Computed values

Crystal, Symmetry, Case, Theory, Remark, Result
Ga₈PtZn, -, "thin (010)-oriented layer, thickness t ≈ 12 Å (ordered-cell indices), Ge substitution at the outermost Ga sites", DFT (PBE), -, density of states within about 0.2 eV of the Fermi energy 0.429 states/eV per atom
BiGeTe₂ (110) surface, #10, 6.2 Å slab, DFT (PBE), doubtful, density of states within about 0.2 eV of the Fermi energy 0.190 states/eV per atom
CrPtTe₂ (112̄0) surface, #164, 8.4 Å slab, DFT (PBEsol), -, density of states within about 0.2 eV of the Fermi energy 0.723 states/eV per atom; highest spin magnetic moment among all atomic sites 3.031 μB
δ-Al₃Pd₂ (0001) surface, #164, 20.9 Å slab, DFT (PBE), -, density of states within about 0.2 eV of the Fermi energy 0.239 states/eV per atom
α-ThSi2-type lanthanum disilicide, -, -, DFT (PBE), -, density of states within about 0.2 eV of the Fermi energy 0.501 states/eV per atom
Al₃As₄Ga (112̄0) surface, #164, 7.5 Å slab, DFT (PBEsol), -, density of states within about 0.2 eV of the Fermi energy 0.281 states/eV per atom
simple cubic Ge, Pm-3m, "(111) surface, 4.6 Å film", r2SCAN meta-GGA, doubtful, density of states within about 0.2 eV of the Fermi energy 0.404 states/eV per atom
cupric oxide (101) surface, #131, 7.7 Å slab, DFT-LDA, -, density of states within about 0.2 eV of the Fermi energy 0.661 states/eV per atom
ε-tantalum nitride (101̄0) surface, #189, 12.1 Å slab, DFT (PBE), -, density of states within about 0.2 eV of the Fermi energy 0.358 states/eV per atom
Cu₅Ni₂, #12, -, DFT (PBE), -, density of states within about 0.2 eV of the Fermi energy 0.503 states/eV per atom
platinum diarsenide (001) surface, #12, 11.0 Å slab, optB88-vdW, -, density of states within about 0.2 eV of the Fermi energy 0.423 states/eV per atom
vanadium nitride (110) surface, #216, 7.7 Å slab, DFT-LDA, -, density of states within about 0.2 eV of the Fermi energy 0.873 states/eV per atom
GePb (112̄0) surface, #156, 3.9 Å slab, DFT (PBEsol), -, density of states within about 0.2 eV of the Fermi energy 0.463 states/eV per atom
lutetium (0001) surface, #194, 13.4 Å slab, DFT-LDA, -, density of states within about 0.2 eV of the Fermi energy 2.158 states/eV per atom
bcc indium (111) surface, -, 9.9 Å slab, DFT (PBE), doubtful, density of states within about 0.2 eV of the Fermi energy 0.376 states/eV per atom
niobium carbide (110) surface, #216, 6.8 Å slab, DFT-LDA, -, density of states within about 0.2 eV of the Fermi energy 0.332 states/eV per atom
CSeY₂, #166, -, DFT (PBEsol), doubtful, density of states within about 0.2 eV of the Fermi energy 0.073 states/eV per atom
hcp silver, #194, -, vdW-DF-C09, -, density of states within about 0.2 eV of the Fermi energy 0.280 states/eV per atom; Fermi-surface average of vF 13.48 10⁵ m/s
TiRuSi, Pnma, "(001) surface, 7.2 Å film", DFT (PBE), -, density of states within about 0.2 eV of the Fermi energy 1.068 states/eV per atom
AlMg₄Sb (112̄0) surface, #166, 7.0 Å slab, PBEsol+D3(BJ), -, density of states within about 0.2 eV of the Fermi energy 0.454 states/eV per atom
MoGe2, Pnma, "(100) surface, 9.5 Å film", r2SCAN meta-GGA, -, density of states within about 0.2 eV of the Fermi energy 0.524 states/eV per atom
WC-type niobium nitride (112̄0) surface, -, 10.3 Å slab, DFT (PBE), -, density of states within about 0.2 eV of the Fermi energy 0.477 states/eV per atom
Pd₄Se (001) surface, #114, 11.3 Å slab, r2SCAN+rVV10, -, density of states within about 0.2 eV of the Fermi energy 0.594 states/eV per atom
WN, -, "(11-20) film, about 7 Å thick, with Ta for the outermost W", DFT (PBE), -, density of states within about 0.2 eV of the Fermi energy 0.492 states/eV per atom
CGa₂O (112̄0) surface, #156, 10.0 Å slab, r2SCAN meta-GGA, doubtful, density of states within about 0.2 eV of the Fermi energy 0.061 states/eV per atom
C40 tantalum disilicide, -, -, DFT (PBE), -, density of states within about 0.2 eV of the Fermi energy 0.339 states/eV per atom
orthorhombic tungsten phosphide (100) surface, -, 8.6 Å slab, DFT (PBEsol), -, density of states within about 0.2 eV of the Fermi energy 0.561 states/eV per atom
Pt₃Ti, -, "thin (111)-oriented layer, t ≈ 9 Å, outermost Pt atoms replaced with Ir", rVV10, -, density of states within about 0.2 eV of the Fermi energy 0.825 states/eV per atom
AuGeSc (112̄0) surface, #186, 4.4 Å slab, DFT (PBEsol), -, density of states within about 0.2 eV of the Fermi energy 0.440 states/eV per atom
N₂NbTa, #187, -, DFT (PBE), -, density of states within about 0.2 eV of the Fermi energy 0.194 states/eV per atom; Fermi-surface average of vF 4.294 10⁵ m/s; Hill shear modulus 205.1 GPa; Hill Young's modulus EH 509.0 GPa; elastic stiffness c11 608.1 GPa; elastic stiffness c12 214.4 GPa
PtSiV (110) surface, #216, 10.2 Å slab, DFT (PBEsol), doubtful, density of states within about 0.2 eV of the Fermi energy 0.785 states/eV per atom; spin polarization ratio near the Fermi energy 6.41 %; highest spin magnetic moment among all atomic sites 1.554 μB
BGaMn₂ (010) surface, #31, 12.9 Å slab, DFT (PBEsol), -, density of states within about 0.2 eV of the Fermi energy 0.670 states/eV per atom; spin polarization ratio near the Fermi energy 12.51 %; highest spin magnetic moment among all atomic sites 2.675 μB